r2SCAN+U gives MgNi3O4 [I4/mmm] a largest atomic moment of 1.67 μB, a magnetisation of 0.00 T and a lead of parallel spins over the best other order of -106 meV per magnetic atom.
PBEsol gives ordered OsGe0.25Si0.75 [P4/mmm, #123] a shear modulus of 131 GPa and a Young's modulus of 344 GPa.
r2SCAN+DMFT at 600 K with a fixed double counting, paramagnetic, with an assumed rate for phonons predicts that FeGaMn2 [Imm2, #44] has a resistivity at 600 K by DMFT of 158 μΩ cm and a Seebeck coefficient at 600 K by DMFT of -1 μV/K.
r2SCAN gives Ca2FGa2N2Na [P4/nmm, #129] a density of 3.96 g/cm³, an energy above competing phases of 29 meV/atom, a cohesive energy of 4.03 eV/atom and a states at Fermi level of 0.10 per eV per atom.